Calculated properties

transition-state theory on rev-vdW-DF2//r2SCAN+rVV10 run on clean (0001) surface of ruthenium, reaction AlCl3 → AlCl2* + Cl* at a full inhibitor layer of (dimethylamino)trimethylsilane (bound by SiMe3(NMe2) → SiC5H14N* + ½ H2; 1.9 per nm²), surface cell area 1.57 nm², p = 10 Pa (remark: not checked against measurements; from a constrained structure, not a true saddle; the inhibitors move aside, over an unknown barrier; the top may be a constrained point on the way into the layer; with estimated vibrations) finished: log10 of the net rate per site in s⁻¹, ignoring competing reactions (150 °C) = -6.6, log10 of the net rate per site in s⁻¹, ignoring competing reactions (250 °C) = -3.7, log10 of the net rate per site in s⁻¹, ignoring competing reactions (350 °C) = -2.8
transition-state theory on ωB97M-V//r2SCAN+rVV10 run on amorphous Si3N4, surface groups: 4.3 NH2/nm² + 4.3 NH/nm², reaction C2H5S2* + H* → ethanedithiol at a full inhibitor layer of 1,2-ethanedithiol (bound by ethanedithiol + NH2* → C2H5S2* + NH3; 3.4 per nm²), 1.16 nm² supercell (remark: r2SCAN+rVV10 missed its lab check on layers' densities and losses; a lower path may exist; its edge-sharing tetrahedra may be unusually reactive; one patch of a glass that a learned potential made; the adsorbed product is no minimum; the products lie above the transition state; the reference surface relaxed to a lower form; the slab has a lower form; with estimated vibrations) finished: log10 of the net rate per site in s⁻¹, ignoring competing reactions (150 °C) = -23.8, log10 of the net rate per site in s⁻¹, ignoring competing reactions (250 °C) = -15.9, log10 of the net rate per site in s⁻¹, ignoring competing reactions (350 °C) = -10.6, log10 of the net rate per site in s⁻¹, ignoring competing reactions (450 °C) = -6.8
transition-state theory on optB88-vdW//r2SCAN+rVV10 run on amorphous SiO2 surface with an OH density of 4.1 nm⁻², reaction Ru(dmbd)(CO)3 → Ru(dmbd)(CO)2* + CO (Ru(dmbd)(CO)3 = tricarbonyl(2,3-dimethylbutadiene)ruthenium) at a full inhibitor layer of bis(dimethylamino)dimethylsilane (bound by SiMe2(NMe2)2 + H* → SiC4H12N* + C2H7N; 2.1 per nm²), surface cell area 1.45 nm², p = 10 Pa (remark: not checked against measurements; one patch of a glass that a learned potential made; the slab has a lower form; with estimated vibrations) finished: log10 of the net rate per site in s⁻¹, ignoring competing reactions (150 °C) = -19.2, log10 of the net rate per site in s⁻¹, ignoring competing reactions (250 °C) = -16.2, log10 of the net rate per site in s⁻¹, ignoring competing reactions (350 °C) = -14.1
transition-state theory on rev-vdW-DF2//r2SCAN+rVV10 run on bare W(110), reaction AlMe3 → C3H8Al* + H* (by C-H scission; AlMe3 = trimethylaluminium) at a full inhibitor layer of bis(dimethylamino)dimethylsilane (bound by SiMe2(NMe2)2 → SiC4H12N* + C2H6N*; 1.3 per nm²), 1.48 nm² cell, gas at 10 Pa (remark: not checked against measurements; a higher saddle may lie on the way; assumes that the H is carried off; from a constrained structure, not a true saddle; the top may be a constrained point on the way into the layer; with estimated vibrations) finished: log10 of the net rate per site in s⁻¹, ignoring competing reactions (150 °C) = -5.3, log10 of the net rate per site in s⁻¹, ignoring competing reactions (250 °C) = -4.7, log10 of the net rate per site in s⁻¹, ignoring competing reactions (350 °C) = -4.2
transition-state theory on HSE06-D3(BJ)//r2SCAN+rVV10 run on amorphous Al2O3 surface with an OH density of 7.2 nm⁻², reaction O-H* + MoCl5 → O-MoCl4* + HCl at a full inhibitor layer of iodoethane (bound by EtI + H* → C2H5* + HI; 4.5 per nm²), less one molecule per cell,, surface cell area 1.11 nm², p = 10 Pa (remark: not checked against measurements; one patch of a glass that a learned potential made; the slab has a lower form; with estimated vibrations) finished: log10 of the net rate per site in s⁻¹, ignoring competing reactions (250 °C) = 0.8, log10 of the net rate per site in s⁻¹, ignoring competing reactions (400 °C) = 0.3, log10 of the net rate per site in s⁻¹, ignoring competing reactions (550 °C) = 0.1
transition-state theory on r2SCAN+rVV10 run on amorphous TiO2 surface with an OH density of 4.1 nm⁻², reaction [C5H7O2]* + HfCl4 → Cl* + [C5H7O2]HfCl3* at a full inhibitor layer of acetylacetone (enol) (bound by Hacac + OH* → C5H7O2* + H2O; 2.0 per nm²), surface cell area 1.46 nm², p = 10 Pa (remark: not checked against measurements; a higher saddle may lie on the way; one patch of a glass that a learned potential made; the product can fall back, so it assumes a further step that takes 1 s; with estimated vibrations) finished: log10 of the net rate per site in s⁻¹, ignoring competing reactions (150 °C) = -10.2, log10 of the net rate per site in s⁻¹, ignoring competing reactions (250 °C) = -8.3, log10 of the net rate per site in s⁻¹, ignoring competing reactions (350 °C) = -7.0
transition-state theory on optB88-vdW//r2SCAN+rVV10 run on clean TiN(100) surface, reaction Ru(chd)(CO)3 → Ru(chd)(CO)2* + CO* (Ru(chd)(CO)3 = tricarbonyl(1,3-cyclohexadiene)ruthenium) at a full inhibitor layer of acetylacetone (enol) (bound by Hacac → C5H7O2* + ½ H2; 3.4 per nm²), surface cell area 1.78 nm², p = 10 Pa (remark: not checked against measurements; from a constrained structure, not a true saddle; its electronic state is in doubt; the final products' energy is unknown; with estimated vibrations) finished: log10 of the net rate per site in s⁻¹, ignoring competing reactions (150 °C) = -34.9, log10 of the net rate per site in s⁻¹, ignoring competing reactions (250 °C) = -28.7, log10 of the net rate per site in s⁻¹, ignoring competing reactions (350 °C) = -24.6
transition-state theory on rev-vdW-DF2//r2SCAN+rVV10 run on clean (110) surface of molybdenum, reaction GaMe3 → GaMe2* + Me* (GaMe3 = trimethylgallium) at a full inhibitor layer of aniline (bound by aniline → C6H6N* + ½ H2; 2.6 per nm²), surface cell area 1.54 nm², p = 10 Pa (remark: not checked against measurements; an unconfirmed saddle; its electronic state is in doubt; the inhibitors move aside, over an unknown barrier; the product can fall back, so it assumes a further step that takes 1 s; with estimated vibrations) finished: log10 of the net rate per site in s⁻¹, ignoring competing reactions (150 °C) = -20.9, log10 of the net rate per site in s⁻¹, ignoring competing reactions (250 °C) = -19.6, log10 of the net rate per site in s⁻¹, ignoring competing reactions (350 °C) = -18.7
transition-state theory on rev-vdW-DF2//r2SCAN+rVV10 run on hydroxylated monoclinic ZrO2 (-111) surface with a bridging OH density of 4.5 nm⁻², reaction [C4H10O3P]H* + Hf(NMe2)4 → [C4H10O3P]Hf(NMe2)3* + HNMe2 (Hf(NMe2)4 = tetrakis(dimethylamido)hafnium) at a full inhibitor layer of butylphosphonic acid (bound by BuPO3H2 + OH* → PC4H10O3* + H2O; 4.5 per nm²), less one molecule per cell,, surface cell area 1.33 nm², p = 10 Pa (remark: not checked against measurements; a chelated product may be lower; from a constrained structure, not a true saddle; the reference layer relaxed to a lower form; the top may be a constrained point on the way into the layer; with estimated vibrations) finished: log10 of the net rate per site in s⁻¹, ignoring competing reactions (150 °C) = -1.6, log10 of the net rate per site in s⁻¹, ignoring competing reactions (250 °C) = -2.9, log10 of the net rate per site in s⁻¹, ignoring competing reactions (350 °C) = -3.7
transition-state theory on r2SCAN+rVV10 run on Cu2O(100) surface bearing 5.6 bridging OH groups per nm², representing the native oxide of copper, reaction C4H10O3P* + H2 → BuPO3H2 + H* at a full inhibitor layer of butylphosphonic acid (bound by BuPO3H2 + OH* → PC4H10O3* + H2O; 5.6 per nm²), surface cell area 1.43 nm², p = 10 Pa (remark: this method missed its lab check on layers' densities and losses; a higher saddle may lie on the way; a lower path may exist) finished: log10 of the net rate per site in s⁻¹, ignoring competing reactions (150 °C) = -15.1, log10 of the net rate per site in s⁻¹, ignoring competing reactions (250 °C) = -11.6, log10 of the net rate per site in s⁻¹, ignoring competing reactions (350 °C) = -9.3, log10 of the net rate per site in s⁻¹, ignoring competing reactions (450 °C) = -7.6
transition-state theory on rev-vdW-DF2//r2SCAN+rVV10 run on amorphous HfO2 surface with an OH density of 6.7 nm⁻², reaction Hf(NMe2)4 → HfC8H24N4(H)* (in which the surface's O-H bond parts, with what it took from the surface in brackets; Hf(NMe2)4 = tetrakis(dimethylamido)hafnium) at a full inhibitor layer of hexamethyldisilazane (bound by SiMe3(NHSiMe3) + H* → SiC3H9* + SiC3H11N; 2.5 per nm²), less one molecule per cell,, surface cell area 1.19 nm², p = 10 Pa (remark: not checked against measurements; a product has no bond to the surface, and might desorb; one patch of a glass that a learned potential made; the product can fall back, so it assumes a further step that takes 1 s; with estimated vibrations) finished: log10 of the net rate per site in s⁻¹, ignoring competing reactions (150 °C) = -13.1, log10 of the net rate per site in s⁻¹, ignoring competing reactions (250 °C) = -14.6, log10 of the net rate per site in s⁻¹, ignoring competing reactions (350 °C) = -15.6
transition-state theory on r2SCAN+rVV10 run on clean (0001) surface of cobalt, reaction MoO2Cl2 → MoO2Cl* + Cl*, surface cell area 0.84 nm², p = 10 Pa (remark: this method missed its lab check on sticking probabilities; an upper limit; no saddle was found) finished: log10 of the net rate per site in s⁻¹, ignoring competing reactions (150 °C) = 4.3, log10 of the net rate per site in s⁻¹, ignoring competing reactions (250 °C) = 4.2, log10 of the net rate per site in s⁻¹, ignoring competing reactions (350 °C) = 4.2, log10 of the net rate per site in s⁻¹, ignoring competing reactions (450 °C) = 4.1
transition-state theory on r2SCAN+rVV10 run on clean (111) surface of copper, reaction MoCl5 → MoCl4* + Cl* at a full inhibitor layer of 3-hexyne (bound by hexyne → C6H9* + ½ H2; 2.7 per nm²), less one molecule per cell,, surface cell area 1.48 nm², p = 10 Pa (remark: not checked against measurements; an unconfirmed saddle; the inhibitors move aside, over an unknown barrier; the product can fall back, so it assumes a further step that takes 1 s; with estimated vibrations) finished: log10 of the net rate per site in s⁻¹, ignoring competing reactions (250 °C) = -1.5, log10 of the net rate per site in s⁻¹, ignoring competing reactions (400 °C) = -1.1, log10 of the net rate per site in s⁻¹, ignoring competing reactions (550 °C) = -0.8
transition-state theory on optB88-vdW//r2SCAN+rVV10 run on clean (111) surface of platinum, reaction Hf(NMe2)4 → Hf(NMe2)3* + NMe2* (Hf(NMe2)4 = tetrakis(dimethylamido)hafnium) at a full inhibitor layer of 3-hexyne (bound by hexyne → C6H9* + ½ H2; 3.0 per nm²), less one molecule per cell,, surface cell area 1.67 nm², p = 10 Pa (remark: not checked against measurements; an unconfirmed saddle; the product can fall back, so it assumes a further step that takes 1 s; with estimated vibrations) finished: log10 of the net rate per site in s⁻¹, ignoring competing reactions (150 °C) = -23.6, log10 of the net rate per site in s⁻¹, ignoring competing reactions (250 °C) = -22.6, log10 of the net rate per site in s⁻¹, ignoring competing reactions (350 °C) = -21.9
transition-state theory on r2SCAN+rVV10 run on Co native oxide surface model: wurtzite CoO(0001), 5.7 OH/nm², all bridging, reaction Ru(tmm)(CO)3 → Ru(tmm)(CO)2* + CO (Ru(tmm)(CO)3 = tricarbonyl(trimethylenemethane)ruthenium) at a full inhibitor layer of acetylacetone (enol) (bound by Hacac + OH* → C5H7O2* + H2O; 2.8 per nm²), surface cell area 1.40 nm², p = 10 Pa (remark: not checked against measurements; a higher saddle may lie on the way; with estimated vibrations) finished: log10 of the net rate per site in s⁻¹, ignoring competing reactions (150 °C) = -27.5, log10 of the net rate per site in s⁻¹, ignoring competing reactions (250 °C) = -22.3, log10 of the net rate per site in s⁻¹, ignoring competing reactions (350 °C) = -18.8
transition-state theory on rev-vdW-DF2//r2SCAN+rVV10 run on amorphous MoO3 surface bearing 4.1 OH groups per square nanometer, a model of the native oxide on Mo metal, reaction AcOH → OAc* + H* (by O-H scission; AcOH = acetic acid), surface cell area 1.46 nm², p = 10 Pa (remark: this method missed its lab check on sticking probabilities; a lower path may exist; one patch of a glass that a learned potential made; the product can fall back, so it assumes a further step that takes 1 s; with estimated vibrations) finished: log10 of the net rate per site in s⁻¹, ignoring competing reactions (150 °C) = -9.0, log10 of the net rate per site in s⁻¹, ignoring competing reactions (250 °C) = -10.0, log10 of the net rate per site in s⁻¹, ignoring competing reactions (350 °C) = -10.7, log10 of the net rate per site in s⁻¹, ignoring competing reactions (450 °C) = -11.2